First-principles data

Within DFT (PBE), MnZn4S5 (P3m1, No. 156) is found to have a mean electron mass of 2.46 m_e.

MgCdIn4O8 (F-43m) (-3% uniaxial strain along [110]) was studied in DFT (PBEsol), where its mean electron mass equals 0.20 m_e.

Within RPBE, SnGeSi4O12 (C2) is found to have a mean electron mass of 0.82 m_e.

Within vdW-DF2, CdZn3O4 (Amm2) (-1% biaxial strain in the (001) plane) is found to have a mean electron mass of 0.09 m_e.

Within DFT (LDA), ordered GaTe0.25Se0.5S0.25 (Cm, No. 8) (+2.4% biaxial strain parallel to (001), zero out-of-plane strain) (remark: doubtful: the gap is so narrow that the bands may be inverted) is found to have a mean electron mass of 0.17 m_e.

Within LDA (VWN), SnGeO2 (P4/nmm) is found to have a mean electron mass of 0.29 m_e.

Ba2PbHfO6 (P4/mmm, No. 123) was studied in r²SCAN+rVV10 (remark: doubtful), where its mean electron mass equals 0.32 m_e.

LaLuSc2O6 (P4/mmm, No. 123) was studied in DFT (PBE), where its mean electron mass equals 0.68 m_e.

Within MS2, ordered Mg0.1Cd0.1Zn0.8O (P3m1, No. 156) (uniaxial [1-100] strain of +2%) is found to have a mean electron mass of 0.16 m_e.

CsCuCl3 (cesium copper trichloride) (C2221, No. 20) (+1% biaxial strain parallel to (001)) was studied in BLYP+D3 (remark: doubtful: the gap is so narrow that the bands may be inverted), where its mean electron mass equals 3.83 m_e.

MgAl2SiO6 (P-3m1, No. 164) (-3% biaxial strain parallel to (0001)) was studied in DFT (r2SCAN), where its mean electron mass equals 0.49 m_e.

Within RPBE, Ge3TiO8 (Cmmm, No. 65) (remark: doubtful: the gap is so narrow that the bands may be inverted) is found to have a mean electron mass of 0.19 m_e.

Within DFT (PBEsol), AlGa5P6 (Cm, No. 8) (remark: doubtful) is found to have a mean electron mass of 0.35 m_e.

Within DFT (LDA), MgO (magnesium oxide) (Fm-3m, No. 225) (uniaxial [111] strain of -3%) is found to have a mean electron mass of 0.37 m_e.

wurtzite boron phosphide was studied in rev-vdW-DF2, where its mean electron mass equals 0.34 m_e. Measurements on BP (zincblende, F-43m) find an electron mass of 0.67 m_e (300 K).

ScGaNb2O8 (C222) was studied in WC (remark: doubtful), where its mean electron mass equals 0.47 m_e.